{"compound": "amorphous InGaZnO₄ quenched at 3 K/ps", "system": "In atom (bonded to 4 O and 1 H; to 5 O without the defect; 2.06 Å from the defect) at an O vacancy holding one H (charge +1; as H on metal; the missing O was bonded to 1 In, 1 Ga and 2 Zn; nearest metals Zn at 1.8 Å, In at 2.2 Å, Zn at 2.3 Å, Zn at 3.0 Å and Ga at 3.1 Å)", "method": "LAK on r²SCAN geometries", "remark": "such values missed their lab check, which had only other elements; a learned potential made the glass", "nuclear quadrupole interaction constant C_Q(¹¹⁵In) [MHz]": -201}